Calculated properties

pseudomorphic Re on Nb(110) / r2SCAN+rVV10 / lower principal misfit strain (positive if stretched) (against its own hcp (0001)): -2.3 % / higher principal misfit strain (positive if stretched) (against its own hcp (0001)): 19.7 % / biaxial misfit strain (positive if stretched) (against bcc (110) at the same volume per atom): 7.0 %
coherently strained Ta film on a WS₂ monolayer / r2SCAN+rVV10 / lower principal misfit strain (positive if stretched) (against its own bcc (110)): -3.8 % / higher principal misfit strain (positive if stretched) (against its own bcc (110)): 17.9 % / biaxial misfit strain (positive if stretched) (against fcc (111) at the same volume per atom): 8.0 %
Cu grown pseudomorphically on W(110) / r2SCAN+rVV10 / lower principal misfit strain (positive if stretched) (against its own fcc (111)): 2.5 % / higher principal misfit strain (positive if stretched) (against its own fcc (111)): 25.6 % / biaxial misfit strain (positive if stretched) (against bcc (110) at the same volume per atom): 11.9 %
pseudomorphic V on clean Ti-terminated TiN(111) / r2SCAN+rVV10 / lower principal misfit strain (positive if stretched) (against its own bcc (110)): 0.4 % / higher principal misfit strain (positive if stretched) (against its own bcc (110)): 23.0 % / biaxial misfit strain (positive if stretched) (against fcc (111) at the same volume per atom): 12.7 %
Zn grown pseudomorphically on Mo(110) / r2SCAN+rVV10 / lower principal misfit strain (positive if stretched) (against its own hcp (0001)): -1.1 % / higher principal misfit strain (positive if stretched) (against its own hcp (0001)): 21.2 % / biaxial misfit strain (positive if stretched) (against bcc (110) at the same volume per atom): 3.0 %
pseudomorphic V on Cu(111) / r2SCAN+rVV10 / lower principal misfit strain (positive if stretched) (against its own bcc (110)): -15.4 % / higher principal misfit strain (positive if stretched) (against its own bcc (110)): 3.6 % / biaxial misfit strain (positive if stretched) (against fcc (111) at the same volume per atom): -5.0 %
pseudomorphic Au on Nb(110) / r2SCAN+rVV10 / lower principal misfit strain (positive if stretched) (against its own fcc (111)): -7.3 % / higher principal misfit strain (positive if stretched) (against its own fcc (111)): 13.6 % / biaxial misfit strain (positive if stretched) (against bcc (110) at the same volume per atom): 1.2 %
V grown pseudomorphically on Os(0001) / r2SCAN+rVV10 / lower principal misfit strain (positive if stretched) (against its own bcc (110)): -8.2 % / higher principal misfit strain (positive if stretched) (against its own bcc (110)): 12.4 % / biaxial misfit strain (positive if stretched) (against fcc (111) at the same volume per atom): 3.0 %
Nb grown pseudomorphically on Mg(0001) / r2SCAN+rVV10 / lower principal misfit strain (positive if stretched) (against its own bcc (110)): -3.5 % / higher principal misfit strain (positive if stretched) (against its own bcc (110)): 18.1 % / biaxial misfit strain (positive if stretched) (against fcc (111) at the same volume per atom): 8.3 %
Mo grown pseudomorphically on Re(0001) / r2SCAN+rVV10 / lower principal misfit strain (positive if stretched) (against its own bcc (110)): -12.5 % / higher principal misfit strain (positive if stretched) (against its own bcc (110)): 7.2 % / biaxial misfit strain (positive if stretched) (against fcc (111) at the same volume per atom): -1.7 %
Nb grown pseudomorphically on Pd(111) / r2SCAN+rVV10 / lower principal misfit strain (positive if stretched) (against its own bcc (110)): -16.5 % / higher principal misfit strain (positive if stretched) (against its own bcc (110)): 2.3 % / biaxial misfit strain (positive if stretched) (against fcc (111) at the same volume per atom): -6.3 %
pseudomorphic Mo on Pd(111) / r2SCAN+rVV10 / lower principal misfit strain (positive if stretched) (against its own bcc (110)): -12.5 % / higher principal misfit strain (positive if stretched) (against its own bcc (110)): 7.2 % / biaxial misfit strain (positive if stretched) (against fcc (111) at the same volume per atom): -1.8 %